DFT results

With harmonic transition-state theory on RPBE//rev-vdW-DF2, we obtain for the reaction Co(tmeda)Cl* → CoCl* + tmeda* on Co/Si-terminated CoSi(100) (tmeda: tetramethylethylenediamine) (remark: the barrier may be far too high, as the path may not begin at the reactant's lowest pose; DFT didn't follow the whole path) a log10 of the forward rate constant in s⁻¹ (200 °C) of 6.2, a log10 of the forward rate constant in s⁻¹ (300 °C) of 7.6, a log10 of the forward rate constant in s⁻¹ (400 °C) of 8.5 and a log10 of the backward rate constant in s⁻¹ (300 °C, per site at unit coverages) of 7.4.
With HSE06 on r²SCAN geometries, we obtain for the 24 Ga atoms in amorphous InGaZnO4 with a low mass density of 5.53 g cm⁻³ (non-defective cell, melt-quench realization 5) (remark: such values missed their lab check; a learned potential made the glass) a mean size of the quadrupole coupling C_Q of ⁷¹Ga (over all) of 18.0 MHz, a mean size of the quadrupole coupling C_Q of ⁷¹Ga (over the 21 bonded to 4 O) of 18.2 MHz and a mean size of the quadrupole coupling C_Q of ⁷¹Ga (over the 3 bonded to 5 O) of 16.7 MHz.
With LAK on r²SCAN geometries, we obtain for a Ga atom (bonded to 4 O at 1.84 to 1.89 Å) (the lower in coupling of 2 such) in amorphous In-Ga-Zn oxide (In:Ga:Zn = 2:2:1) (defect-free, quenched sample 4) (remark: such values missed their lab check; a learned potential made the glass; the sign means little, as η is near 1) a quadrupole coupling C_Q of ⁷¹Ga of -17.1 MHz.
Calculations on the aqueous cleavage of the Si-O bond of Si-OH at a corner of the cube Si8O12, whose other corners bear H (a cluster model of SiO2) by HF with H3O⁺ (with 3 extra water molecules treated explicitly, 1 mol L⁻¹ preassembled etchant, via an associative pathway) with PBE0-D3(BJ)/SMD//B3LYP-D4 (remark: this method missed its lab check; the change with temperature is unreliable) yield a log10 of the Eyring rate per bond in s⁻¹ (80 °C, 1 mol/L of preassociated etchant) of 0.1.
Calculations on C2H6 on θ-TaN(0001) capped by one full layer of NH standing in for the next N layer (molecularly adsorbed at 1.12 per nm²) with r²SCAN+rVV10 (remark: an idealized termination) yield a shortest nonbonded distance from adsorbate H to surface H of 2.16 Å, a largest change in C-H bond length on adsorption of 0.002 Å and a largest change in C-C bond length on adsorption of 0.001 Å.
With r²SCAN+rVV10 with PBEsol's Born charges and ε∞, we obtain for BaZrO3 with the perovskite structure ((110) film at +2% biaxial strain, space group Ibam, pseudocubic axes a ≤ b, single domain at 0 K and fixed strain) (remark: not checked against measurements) a permittivity between fields of ±1 MV/cm (normal to the film) of 45.0, a polarization induced by 1 MV/cm (normal to the film) of 3.90 μC/cm² and an energy density stored at 1 MV/cm (normal to the film) of 1.92 J/cm³.
Calculations on scission of a ring bond in cyclo[C(C)CHCHC(CC)CHCH]*, yielding CHCHC(CC)CHCHCC*, on Ru(0001) with harmonic transition-state theory on rev-vdW-DF2 (remark: this method missed its lab check on barriers) yield a log10 of the forward rate constant in s⁻¹ (200 °C) of 1.3, a log10 of the forward rate constant in s⁻¹ (300 °C) of 3.5, a log10 of the forward rate constant in s⁻¹ (400 °C) of 5.0 and a log10 of the backward rate constant in s⁻¹ (300 °C) of 7.3.
With HSE06, we obtain for the vacancy-H pair (V_In–H_i) in ZB InP (lowest formation energy configuration for each q) a change in formation energy at a hydrostatic volume change of -1.5% (charge -1, Fermi level at the valence band top) of -61 meV, a change in formation energy at a hydrostatic volume change of +1.5% (charge -1, Fermi level at the valence band top) of 38 meV, a change in formation energy at -2% biaxial strain in the (001) plane in the most favourable orientation (charge -1, Fermi level at the valence band top) of -208 meV, a change in formation energy at +2% biaxial strain in the (001) plane in the most favourable orientation (charge -1, Fermi level at the valence band top) of -132 meV, a change in formation energy at -1% strain under uniaxial stress along [110] in the most favourable orientation (charge -1, Fermi level at the valence band top) of -84 meV and a change in formation energy at +1% strain under uniaxial stress along [110] in the most favourable orientation (charge -1, Fermi level at the valence band top) of -40 meV.
With r²SCAN with a full core hole, we obtain for an O atom (neighbours Ga at 1.80 Å (which has 4 O), Ga at 1.81 Å (4 O), In at 2.60 Å (6 O)) in amorphous In-Ga-Zn-O (In:Ga:Zn = 2:1:1) (pristine structure from quench run 2, 1 eV line broadening, absolute energy scale set by the measured peak of ZnO) (remark: such values missed their lab check; a learned potential made the glass) an onset of the O K-edge absorption (where the cross-section reaches 0.25 Mb) of 532.03 eV, a centroid of the O K-edge absorption (over 528 to 548 eV) of 538.80 eV, a peak energy of the O K-edge absorption (1st of 3 peaks) of 535.4 eV, a peak energy of the O K-edge absorption (2nd of 3 peaks) of 538.0 eV and a peak energy of the O K-edge absorption (3rd of 3 peaks) of 545.2 eV.
With harmonic transition-state theory on r²SCAN+rVV10//rev-vdW-DF2, we obtain for H transfer from EtCp* to the Ir(211) surface to form cyclo[C(CHCH3)CHCHCHCH]* and H* (remark: the same calculation in rev-vdW-DF2 missed its lab check on barriers; the barrier may be too low, as DFT didn't follow the whole path) a log10 of the forward rate constant in s⁻¹ (200 °C) of 9.6, a log10 of the forward rate constant in s⁻¹ (300 °C) of 10.1, a log10 of the forward rate constant in s⁻¹ (400 °C) of 10.5 and a log10 of the backward rate constant in s⁻¹ (300 °C, per site at unit coverages) of 3.3.
Calculations on the etch step (*Ge)2(*GeH)SiF + HF(g) → (*Ge)2SiF2 + *GeH2 (HF breaking the Si-Ge dimer bond) on Si0.5Ge0.5(100)-(2×1) slab with every dimer atom bonded to a single H (initial bond lengths at one Si site: Si–F 1.61 Å, Si–Ge 2.38, 2.39, 2.45 Å, cell area 1.22 nm²) with r²SCAN+rVV10 (remark: one random arrangement of the alloy) yield a zero-point correction to the activation barrier (from the adsorbed state) of -0.08 eV, a zero-point correction to the transition-state energy (relative to the separated reactants) of -0.02 eV, a zero-point correction to the adsorption energy before reaction of 0.07 eV and a zero-point correction to the reaction energy (from the separated reactants to the product) of 0.03 eV.
With PBEsol on HSE06 geometries, we obtain for the mean line of the regular O atoms inside the amorphous SiO2 in a stack of SiO2 on Si(111) (remark: one small model of the interface) a standard deviation over atoms of the initial-state O 1s shift of 0.13 eV.
Calculations on an isolated pair of neutral Ta and W atoms (lowest electronic state found, head-on collision, by centre-of-mass energy) with scalar-relativistic LDA (remark: not checked against measurements; lacks spin-orbit coupling, which matters here) yield a distance of closest approach (at 1 eV) of 1.643 Å, a distance of closest approach (at 3 eV) of 1.606 Å, a distance of closest approach (at 10 eV) of 1.516 Å, a distance of closest approach (at 30 eV) of 1.377 Å and a distance of closest approach (at 100 eV) of 1.174 Å.
With PBEsol on rescaled r²SCAN geometries, we obtain for a free-standing 0.67 nm thick (010) film of NiSi [Pnma] (4 atomic layers, with 3.5 N atoms/nm² adsorbed in an ordered layer on the top face) (remark: this method missed its lab check on elements' work functions) a work function (mean of the top and bottom faces) of 4.79 eV.
Calculations on Zr at the Cu(111)/Ta2N(0001) coincidence interface (trigonal Ta2N, Ta-terminated) (0.72 nm² of interface per solute atom, surface cell ratio 13:9, relative rotation 13.9°, residual Ta2N strain -1.2% / -1.2%) with r2SCAN (remark: this method missed its lab check; an idealized interface, with no sites tried inside the Ta2N; the conductor would break within itself first) yield a Rice-Wang change in the work of separation per solute atom (negative if embrittling) (solute on the Ta2N fracture surface) of -0.19 eV and a change in the work of separation per area (solute on the Ta2N fracture surface) of -0.04 J/m².
With ωB97M-V//r²SCAN+rVV10, we obtain for the reaction Hf(CO)2* + 4 F* → Hf vacancy + HfF4(CO)2(g) at a top Hf atom (originally bonded to 6 F) on HfF4(100) surface (surface area of 1.52 nm² per cell) (remark: not checked against measurements) a desorption energy of the etch product of 3.93 eV.
With r²SCAN+rVV10, we obtain for an unsupported (100) nanosheet comprising 6 cationic layers of orthorhombic Pca21-ZrO2 (polar axis along c, 4 H2O adsorbed on each surface per 26 Å² cell) (remark: not checked against measurements; some molecules are loosely bound and turn easily; sensitive to the arrangement of H) a mean Bader charge of H2O bound to no cations (at the face with the lower vacuum level) of 0.00 e.
Calculations on a capacitor at V = 0 (film: wurtzite AlN (0001), both electrodes: RuO2 (101) with O termination) (d = 8 cation planes, rutile RuO2 strained to be commensurate with the film, one domain) with r²SCAN+rVV10 (remark: the same calculation in HSE06 missed its lab check; an electrode reconstructed; an interface reacted) yield an electron barrier (interface that the polarization points away from) of 4.13 eV, an electron barrier (interface that the polarization points toward) of 2.74 eV, a hole barrier (interface that the polarization points away from) of 0.76 eV and a hole barrier (interface that the polarization points toward) of 2.15 eV.
With PBE0-D3(BJ), we obtain for the gas-phase reaction RhCp(CO)2 + NH3 → Rh(NH2)(CO)2 + CpH (remark: not checked against measurements) a reaction enthalpy at 298 K of 180.7 kJ/mol and a reaction entropy at 298 K and 1 bar of 31 J/(mol K).
With HSE06, we obtain for substitutional Fe in diamond (C) (electrically neutral) (remark: from a small supercell, whose images affect the defect strongly) an on-site force constant of Fe (in any direction) of 46.5 eV/Å².
Calculations on the reaction Si-H* + RuCpEt(CO)2 → Si-Ru(C5H5)(CO)2* + C2H6 (RuCpEt(CO)2 = dicarbonyl(cyclopentadienyl)(ethyl)ruthenium) on Si(100)-2×1:H, with a single H on every dimer atom (A = 1.18 nm² per cell) with r²SCAN+rVV10 yield a H-C distance at the transition state (a bond that the reaction forms) of 1.30 Å, a Ru-Si distance at the transition state (a bond that the reaction forms) of 3.94 Å, a Si-H distance at the transition state (a bond that the reaction breaks) of 2.17 Å, a Ru-C distance at the transition state (a bond that the reaction breaks) of 2.40 Å and a lower bound on the transition state's imaginary frequency of 698 cm-1.
With HSE06 on r²SCAN geometries, we obtain for an O atom (bonded to 2 In and 1 Ga; 3.42 Å from the defect) (the lower in coupling of 2 such) at interstitial H (charge +1; as a hydroxyl; nearest metals In at 2.5 Å, In at 2.7 Å, In at 2.7 Å, Ga at 2.8 Å and Ga at 2.9 Å) in a-In-Ga-O (cation ratio In:Ga = 3:1) (remark: such values missed their lab check; a learned potential made the glass; includes a lasting rearrangement of the glass) a quadrupole coupling C_Q of ¹⁷O of 5.57 MHz.
With r2SCAN, we obtain for Ru at the coincidence interface of Mo(110) with Ti-terminated TiN(111) (one solute atom per 0.98 nm², matched at 14:13 surface cells, rotated by 0.8°, TiN strained by 0.2% and -2.7%) (remark: not checked against measurements; an idealized interface, with no sites tried inside the TiN) a free-surface segregation energy from a substitutional site in bulk Mo (negative if bound) (solute on the Mo fracture surface) of -0.63 eV.
With LC-ωPBE-D3(BJ)/SMD//B3LYP-D4, we obtain for the aqueous cleavage of the Ge-Ge bond of GeH3-GeH3 (a cluster model of germanium) by HF2⁻ (direct mechanism with no adduct intermediate, 3 additional explicit waters, etchant concentration 1 mol/L) (remark: this method missed its lab check; in ωB97M-V/SMD it lies below a neighboring minimum, so is no barrier from that side) a Gibbs energy of the second transition state relative to the separated reactants (H transfer, 25 °C) of 152.5 kJ/mol.